ordered LiMg1.5Cd0.5ScTe4 (space group C2) by hybrid DFT (HSE06) => computed band gap 2.85 eV
VRu3 (0001) (space group P63/mmc), 6.3 Å film by hybrid DFT (HSE06) => computed band gap 0.00 eV
NbNi4Al5 (101) (space group P4/mmm), 8.4 Å film by HISS+SOC => computed band gap 0.00 eV
Yb6O6SeS2 (space group P-31m) by M11 (remark: 4f levels left out) => computed band gap 8.21 eV
ScW (100) (space group P4/nmm), 11.2 Å film by hybrid DFT (HSE06) => computed band gap 0.00 eV
ordered Sr1.5Ca0.5Pd2CuGe3 (space group Cm) by hybrid DFT (HSE06) => computed band gap 0.00 eV
TiNbCAs (space group P-3m1) by hybrid DFT (HSE06) => computed band gap 0.00 eV
BaPtBi3 (space group Pmn21), (010) surface, 13.1 Å film by vdW-DF-C09 => computed band gap 0.00 eV